DFT (PBEsol) predicts that Sc3CS2 (P-3m1) has an electrical resistivity at 300 K of 20.3 micro-ohm cm. DFT (PBEsol) gives LiLaSb2 (#129) an electrical resistivity at 300 K of 29.9 micro-ohm cm. r2SCAN meta-GGA predicts that CeSbN (P4/nmm) has an electrical resistivity at 300 K of 19.6 micro-ohm cm. r2SCAN meta-GGA gives Pt4ZnAlSi (P4/mmm) an electrical resistivity at 300 K of 4.4 micro-ohm cm. DFT (PBEsol) predicts that La4Ac (#166) has an electrical resistivity at 300 K of 91.5 micro-ohm cm. r2SCAN meta-GGA predicts that Na5CaO2 (#166) has an electrical resistivity at 300 K of 8.3 micro-ohm cm. DFT (PBEsol) predicts that Rh2IrSn3 (Amm2) has an electrical resistivity at 300 K of 5.8 micro-ohm cm. DFT (PBEsol) gives NiPtBe2 (#225) an electrical resistivity at 300 K of 5.8 micro-ohm cm. r2SCAN meta-GGA gives ScCd3 (P63/mmc) an electrical resistivity at 300 K of 18.9 micro-ohm cm. DFT (PBEsol) predicts that TaIr2Zn (#139) has an electrical resistivity at 300 K of 9.1 micro-ohm cm. DFT (PBEsol) gives VSiB (Cmcm) an electrical resistivity at 300 K of 11.8 micro-ohm cm. r2SCAN meta-GGA predicts that rock-salt YSe (Fm-3m) has an electrical resistivity at 300 K of 38.6 micro-ohm cm. DFT (PBEsol) predicts that Ni2BiTe (P-6m2) has an electrical resistivity at 300 K of 17.1 micro-ohm cm. DFT (PBEsol) gives La3PdIn5 (#189) an electrical resistivity at 300 K of 65.4 micro-ohm cm. DFT (PBEsol) predicts that Ca3Cd2In (#123) has an electrical resistivity at 300 K of 17.9 micro-ohm cm. DFT (PBEsol) gives MgCoSi (#129) an electrical resistivity at 300 K of 12.2 micro-ohm cm. r2SCAN meta-GGA predicts that Rh2IrZnAl2 (#164) has an electrical resistivity at 300 K of 2.9 micro-ohm cm. r2SCAN meta-GGA predicts that Li3Y3PbBi2 (#187) has an electrical resistivity at 300 K of 60.7 micro-ohm cm. DFT (PBEsol) predicts that KNi3HgS2 (#166) has an electrical resistivity at 300 K of 9.1 micro-ohm cm. DFT (PBEsol) gives Li3Tl (#225) an electrical resistivity at 300 K of 15.0 micro-ohm cm. DFT (PBEsol) gives C15 YIr2 (#227) an electrical resistivity at 300 K of 71.3 micro-ohm cm. r2SCAN meta-GGA gives NaMgHg2 (#225) an electrical resistivity at 300 K of 12.8 micro-ohm cm. DFT (PBEsol) predicts that CeB2 (P6/mmm) has an electrical resistivity at 300 K of 30.2 micro-ohm cm. DFT (PBEsol) gives CaNi2Si2 (I4/mmm) an electrical resistivity at 300 K of 12.6 micro-ohm cm. r2SCAN meta-GGA gives Hf2GeTe2 (R-3m) an electrical resistivity at 300 K of 23.3 micro-ohm cm. r2SCAN meta-GGA gives HgPd2Te3 (#164) an electrical resistivity at 300 K of 65.3 micro-ohm cm. r2SCAN meta-GGA gives Lu3Si5H (#189) an electrical resistivity at 300 K of 29.7 micro-ohm cm. r2SCAN meta-GGA predicts that TiGePo (P4/nmm) has an electrical resistivity at 300 K of 20.1 micro-ohm cm. r2SCAN meta-GGA predicts that SrPt3Be2 (#191) has an electrical resistivity at 300 K of 8.5 micro-ohm cm. r2SCAN meta-GGA gives Zr2CN (R-3m) an electrical resistivity at 300 K of 12.8 micro-ohm cm. DFT (PBEsol) gives MgIr4Al3 (#123) an electrical resistivity at 300 K of 1.7 micro-ohm cm. DFT (PBEsol) predicts that Ag4O (#215) has an electrical resistivity at 300 K of 49.3 micro-ohm cm.